DFT results

In₃Ga₃As₂P₄ (Cm); DFT (PBE) (remark: doubtful: it includes the strain energy of another functional's geometry); E_mix (ref. InGaAs₂ and InGaP₂, both R3m): 4.497 meV/atom